{"formula": "gaseous Cu(OAc)", "case": "name: (acetato)copper", "xc": "PBE0-D3(BJ)//ωB97X-D3(BJ)", "remark": "not checked against measurements; the double hybrid and the other functionals disagree", "IE_v [eV]": 8.68, "adiabatic ionisation potential (AIP) [eV]": 8.29}